Compound; Symmetry; System; Functional; Calculated bandgap energy [eV]; measured
Hg4SSeTe2; I-42m; -; vdW-DF3-opt1; 0.00; -
HfTiS2Se2; P2/m; -; HSE06+D3(BJ); 0.50; -
MgPb2Sn2Se5; Imm2; -; M06-SX; 0.48; -
kesterite CZTSe; -; at 6 GPa; HSE06 hybrid DFT; 0.99; Cu2ZnSnSe4 (tetragonal, I-4) at ambient pressure: band gap 1.0 eV